ZrSn2O6 [Cmmm]
functional: r2SCAN
net magnetization: 0.00 Bohr magnetons per atom

Cu3In9Se14 [P1]
functional: r2SCAN
net magnetization: 0.00 Bohr magnetons per atom

Ge2SiAs3 [C2/m]
functional: r²SCAN+rVV10
net magnetization: 0.00 Bohr magnetons per atom

LuYGeAs [R3m]
functional: r²SCAN+rVV10
net magnetization: 0.00 Bohr magnetons per atom

Ag2ZnGeTe4 [Pc]
functional: r²SCAN+rVV10
net magnetization: 0.00 Bohr magnetons per atom

ZrMo6S8 [P1]
functional: r2SCAN
net magnetization: 0.00 Bohr magnetons per atom

In7Se2S7 [P3m1]
functional: r²SCAN+rVV10
net magnetization: 0.00 Bohr magnetons per atom

TiWN2 [P4/mmm]
functional: r2SCAN
net magnetization: 0.00 Bohr magnetons per atom

Ti2PoO6 [C2]
functional: r²SCANh
net magnetization: 0.00 Bohr magnetons per atom

Ta3Ni2Ge [Fd-3m]
functional: r2SCAN
net magnetization: 0.00 Bohr magnetons per atom

InSbSe [Pnma]
functional: r²SCAN+rVV10
net magnetization: 0.00 Bohr magnetons per atom

tantalum hemicarbide (Ta2C) [Pnnm]
functional: r2SCAN
net magnetization: 0.00 Bohr magnetons per atom

Fe8Co3Au [P4/mmm]
functional: r2SCAN
net magnetization: 2.33 Bohr magnetons per atom

chalcopyrite ZnSiAs2 [I-42d]
functional: r²SCANh
net magnetization: 0.00 Bohr magnetons per atom

Ni3GaGe2 [P6/mmm]
functional: PBEsol
net magnetization: 0.00 Bohr magnetons per atom

CaMgNH [Pmmn]
functional: r2SCAN
net magnetization: 0.00 Bohr magnetons per atom

Pd3Tl2S2 [R-3m]
functional: r2SCAN
net magnetization: 0.00 Bohr magnetons per atom

Na4Ca2N [P-3m1]
functional: r²SCAN+rVV10
net magnetization: 0.00 Bohr magnetons per atom

Na6LaSb3 [Immm]
functional: HSE06
net magnetization: 0.00 Bohr magnetons per atom

Nd2B5C3 [Amm2]
functional: r2SCAN
remark: 4f moments left out
net magnetization: 0.00 Bohr magnetons per atom

MgZr2H6 [P-3m1]
functional: PBEsol
net magnetization: 0.00 Bohr magnetons per atom

La6Al14Sn18Ge2Sb19 [P-3m1]
functional: r2SCAN
net magnetization: 0.00 Bohr magnetons per atom

NaTiO(AsO4) [P21/c]
functional: HSE06+D3
net magnetization: 0.00 Bohr magnetons per atom

Na2BiNbO6 [P21/c]
functional: HSE06
net magnetization: 0.00 Bohr magnetons per atom

PtHgSb [F-43m]
functional: r²SCAN+rVV10
net magnetization: 0.00 Bohr magnetons per atom

Sc6Os6Ge3SiB2 [P-6]
functional: r2SCAN
net magnetization: 0.00 Bohr magnetons per atom

Cs3Na3Be3(BO3)4 [R3m]
functional: PBEsol
net magnetization: 0.00 Bohr magnetons per atom

Ta2Fe4GaAl [P4/mmm]
functional: PBEsol
net magnetization: 0.00 Bohr magnetons per atom

calcium scandate (CaSc2O4) [Imma]
functional: r2SCAN
net magnetization: 0.00 Bohr magnetons per atom

Zr2Mo3Al [P6_3/mmc]
functional: r2SCAN
net magnetization: 0.00 Bohr magnetons per atom

Cu3GeO4 [P2/m]
functional: r²SCANh
remark: the magnetic order is undecided
net magnetization: 0.00 Bohr magnetons per atom

SnSb2Te4 [R-3m]
functional: rev-vdW-DF2
net magnetization: 0.00 Bohr magnetons per atom